Simulation summary

r2SCAN+rVV10//rev-vdW-DF2 run on N2H4* → 2 NH2* on O-precovered Ru(10-15) (8.9 O/nm²), cell cross-section 1.35 nm^2 (remark: the same calculation in rev-vdW-DF2 missed its lab check on clean surfaces' barriers; the layer rearranges into a higher form than its reference, and a lower one may exist; the search may have missed a lower arrangement of the layer) finished: activation barrier from the adsorbed reactant = 1.28 eV, reverse activation barrier from the separately adsorbed products = 2.07 eV, energy of the transition state less that on the clean surface, both relative to the gas = 0.74 eV
optB88-vdW//rev-vdW-DF2 run on SiH2I2* → SiHI2* + H* step on a CoSi(100) slab with Co/Si termination and 3.2 Me-amd per nm² already adsorbed, 1.56 nm² cell, Me-amd: N,N'-dimethylacetamidinate (remark: the same calculation in rev-vdW-DF2 missed its lab check on clean surfaces' barriers; it may split as it lands; the layer has a lower arrangement that the search missed; the barrier may be too low, as DFT didn't follow the whole path) finished: activation barrier from the adsorbed reactant = 0.79 eV
r2SCAN+rVV10//rev-vdW-DF2 run on bond-breaking step (CH3)2NNH2* → CH3N(CH2)NH2* + hydrogen adatom on rhodium (111) with a preadsorbed CH2CHCH2 density of 3.0 nm⁻², cell cross-section 1.01 nm^2 (remark: the same calculation in rev-vdW-DF2 missed its lab check on clean surfaces' barriers; the barrier may be too high, as the path starts above the reactants' lowest state; the layer rearranges into a higher form than its reference, and a lower one may exist; the slab's lower magnetic state isn't used) finished: activation barrier from the adsorbed reactant = 1.03 eV, energy of the transition state less that on the clean surface, both relative to the gas = 1.11 eV
r2SCAN+rVV10//rev-vdW-DF2 run on the reaction Ni(tmeda)Cl2* → Ni(CH3N(CH2)CH2CH2N(CH3)CH3)Cl2* + H* on Al/Ni-terminated NiAl(110) precovered with 5.5 C2H5 per nm², 1.64 nm² cell, tmeda: tetramethylethylenediamine (remark: the same calculation in rev-vdW-DF2 missed its lab check on clean surfaces' barriers; the layer has a lower arrangement that the search missed; the search may have missed a lower arrangement of the layer; the barrier may be too low, as DFT didn't follow the whole path; may be bound too weakly, as this method favours another spin) finished: activation barrier from the adsorbed reactant = 1.83 eV, energy of the transition state relative to the gas-phase reactant = 1.09 eV, energy of the transition state less that on the clean surface, both relative to the gas = 1.23 eV
RPBE//rev-vdW-DF2 run on Ti(CH3)Cl3* → Ti(CH2)Cl3* + H* on Si/Ti-terminated Ti5Si3(0001) (remark: the program warned about an electronic state; it probably has a faster way to split) finished: activation barrier from the adsorbed reactant = 0.86 eV, energy of the transition state relative to the gas-phase reactant = -0.52 eV
RPBE//rev-vdW-DF2 run on SiBrCl* → SiBr* + Cl* on the Si-terminated Mo5Si3(110) surface finished: activation barrier from the adsorbed reactant = 0.85 eV
optB88-vdW//rev-vdW-DF2 run on reaction Al(acac)(CH3)* → Al(CH3)* + acac* on Al/Cu-terminated η2-CuAl(001) (axes b < c < a), acac: acetylacetonate (remark: the same calculation in rev-vdW-DF2 missed its lab check) finished: activation barrier from the adsorbed reactant = 1.78 eV
RPBE//rev-vdW-DF2 run on bond-breaking step (CH3)2NNH2* → CH3N(CH2)NH2* + hydrogen adatom on iridium (111) with a preadsorbed CH2CHCH2 density of 2.9 nm⁻², cell cross-section 1.03 nm^2 (remark: the layer rearranges into a higher form than its reference, and a lower one may exist; the reactant is unbound in this method, so this means little) finished: activation barrier from the adsorbed reactant = 0.67 eV
optB88-vdW//rev-vdW-DF2 run on reaction Cu(dmap)2* → Cu(CH3N(CH3)CH2C(CH3)O)(dmap)* + H* on Al-terminated θ-CuAl2(001) precovered with 16.4 H per nm², 1.83 nm² cell, dmap: 1-dimethylamino-2-propoxide (remark: the same calculation in rev-vdW-DF2 missed its lab check on clean surfaces' barriers; the surface itself rearranges; a bond is so stretched that an adsorbate may be little more than its pieces; the layer rearranges into a higher form than its reference, and a lower one may exist; an adsorbed state may be short-lived; it may split as it lands; the saddle has no imaginary mode on a rigid slab; may include a further rebuilding of the surface) finished: activation barrier from the adsorbed reactant = 1.94 eV
optB88-vdW//rev-vdW-DF2 run on reaction AlCl* → Al* + Cl* on Al/Rh-terminated RhAl(110) precovered with 4.9 AlCl per nm², cell cross-section 1.01 nm^2 (remark: the same calculation in rev-vdW-DF2 missed its lab check on clean surfaces' barriers; the barrier may be too high, as the path starts above the reactants' lowest state) finished: activation barrier from the adsorbed reactant = 1.83 eV, energy of the transition state less that on the clean surface, both relative to the gas = 1.06 eV
rev-vdW-DF2 run on decomposition of surface-bound N2O to surface-bound NO and nitrogen adatom on Pt(111) (remark: this method missed its lab check; an earlier saddle may be higher) finished: activation barrier from the adsorbed reactant = 0.32 eV, energy of the transition state relative to the gas-phase reactant = 0.11 eV
rev-vdW-DF2 run on reaction Co(iPr-dad)2* → Co(CH3CH(CH3)NCHCNCH(CH3)CH3)(iPr-dad)* + H* on Si-terminated CoSi2(111) precovered with 5.4 Cl per nm², 1.49 nm² cell, iPr-dad: 1,4-diisopropyl-1,4-diazabutadiene (remark: this method missed its lab check on clean surfaces' barriers; the barrier may be too high, as the path starts above the reactants' lowest state) finished: activation barrier from the adsorbed reactant = 1.02 eV, energy of the transition state less that on the clean surface, both relative to the gas = -0.35 eV
r2SCAN+rVV10//rev-vdW-DF2 run on reaction NO* → N* + O* on Si/Ti-terminated C54-TiSi2(131) (axes a < b < c) (remark: the same calculation in rev-vdW-DF2 missed its lab check) finished: activation barrier from the adsorbed reactant = 0.47 eV
RPBE//rev-vdW-DF2 run on reaction Hf(MeCp)2(CH3)* → Hf(MeCp)(CH3)* + (MeCp)* on Hf/N-terminated HfN(100) (remark: DFT didn't follow the whole path) finished: activation barrier from the adsorbed reactant = 0.71 eV
RPBE//rev-vdW-DF2 run on reaction RuCp2* → Ru(Cp)* + (Cp)* on Al-terminated RuAl(100) precovered with 3.1 CH3CH(CH2)CH3 per nm², cell cross-section 1.61 nm^2 (remark: DFT didn't follow the whole path; the reactant is unbound in this method, so this means little) finished: activation barrier from the adsorbed reactant = 3.34 eV
r2SCAN+rVV10//rev-vdW-DF2 run on the reaction Zr(Cp)* → Zr(cyclo[CCHCHCHCH])* + H* on Al-terminated D023-ZrAl3(110) (remark: the same calculation in rev-vdW-DF2 missed its lab check) finished: activation barrier from the adsorbed reactant = 1.84 eV
optB88-vdW//rev-vdW-DF2 run on N2H4* → NH2NH* + H* on acac-precovered Mo(110) (2.3 acac/nm²), 1.75 nm² cell, acac: acetylacetonate (remark: the same calculation in rev-vdW-DF2 missed its lab check on clean surfaces' barriers; the layer has a lower arrangement that the search missed) finished: activation barrier from the adsorbed reactant = 1.02 eV, reverse activation barrier from the separately adsorbed products = 1.51 eV
RPBE//rev-vdW-DF2 run on decomposition of OH* to H* and O* on the (110) surface of Mo3Si, Si-terminated and precovered with 17.7 O per nm², cell cross-section 1.35 nm^2 (remark: the surface itself rearranges; the layer rearranges into a lower form than its reference; the layer has a lower arrangement that the search missed; the barrier may be too high, as the path starts above the reactants' lowest state; counts from the reactant's rearranged layer; the top may be too high, as its layer is in a higher form than the reactant's; may include a further rebuilding of the surface) finished: activation barrier from the adsorbed reactant = 3.02 eV
r2SCAN+rVV10//rev-vdW-DF2 run on reaction Si3H8* → SiH3SiH2* + SiH3* on Si-terminated PtSi(011) (axes b < a < c) precovered with 3.8 CH3 per nm², cell cross-section 1.58 nm^2 (remark: the same calculation in rev-vdW-DF2 missed its lab check on clean surfaces' barriers) finished: activation barrier from the adsorbed reactant = 0.54 eV, reverse activation barrier from the separately adsorbed products = 2.27 eV, energy of the transition state relative to the gas-phase reactant = -0.01 eV, energy of the transition state less that on the clean surface, both relative to the gas = -0.03 eV
RPBE//rev-vdW-DF2 run on dissociation of adsorbed IrF6 into adsorbed IrF5 and F on C2H5-precovered Al/Ir-terminated IrAl(110) (3.9 C2H5/nm²), cell cross-section 1.02 nm^2 finished: activation barrier from the adsorbed reactant = 0.03 eV, energy of the transition state relative to the gas-phase reactant = -2.49 eV
optB88-vdW//rev-vdW-DF2 run on reaction CoO(iPr-amd)* → Co(iPr-amd)* + O* on Co(0001), iPr-amd: N,N'-diisopropylacetamidinate (remark: the same calculation in rev-vdW-DF2 missed its lab check; the barrier may be far too high, as the path may not begin at the reactant's lowest pose) finished: activation barrier from the adsorbed reactant = 0.67 eV
rev-vdW-DF2 run on CH3Br* → CH3* + Br* step on ZrSi2(021) with Si termination and axes c < a < b (remark: this method missed its lab check) finished: activation barrier from the adsorbed reactant = 0.68 eV, energy of the transition state relative to the gas-phase reactant = 0.09 eV
RPBE//rev-vdW-DF2 run on splitting of surface-bound AlH(CH3)2 into adsorbed Al(CH3)2 and one hydrogen adatom on the aluminum-terminated (110) face of Al3Ti precovered with 15.0 fluorine atoms per square nanometer, cell cross-section 1.4 nm^2 (remark: the surface itself rearranges; an adsorbed state may be short-lived; the layer has a lower arrangement that the search missed; the saddle has no imaginary mode on a rigid slab; may include a further rebuilding of the surface) finished: activation barrier from the adsorbed reactant = 0.18 eV
optB88-vdW//rev-vdW-DF2 run on SiH3CH3* → SiH2CH3* + H* on Br-precovered, Si-terminated tetragonal WSi2(112) (6.4 Br/nm²), cell cross-section 1.24 nm^2 (remark: the same calculation in rev-vdW-DF2 missed its lab check on clean surfaces' barriers; the surface itself rearranges; the layer has a lower arrangement that the search missed) finished: activation barrier from the adsorbed reactant = 1.04 eV